First-principles data

Hf4Mo in R-3m | DFT (r2SCAN) | density of states within about 0.2 eV of the Fermi level: 0.780 states/eV per atom | Drude plasma energy (mean over directions): 3.714 eV | Drude plasma energy (in the basal plane): 3.725 eV | Drude plasma energy (along c): 3.692 eV | resistivity times mean free path, ρλ (mean over directions): 15.06 10⁻¹⁶ Ω m² | resistivity times mean free path, ρλ (in the basal plane): 14.27 10⁻¹⁶ Ω m²
Pd₅Co in P6̄2m | DFT-LDA | density of states within about 0.2 eV of the Fermi level: 1.443 states/eV per atom | spin polarisation near the Fermi level: -68.22 % | largest spin moment on one atom: 2.101 μB
CrMoV₂ in Fm3̄m | HISS | density of states within about 0.2 eV of the Fermi level: 0.639 states/eV per atom | mean Fermi velocity: 6.222 10⁵ m/s
Nb3Se2Te4 in P3m1, at 2 GPa | HISS | density of states within about 0.2 eV of the Fermi level: 0.786 states/eV per atom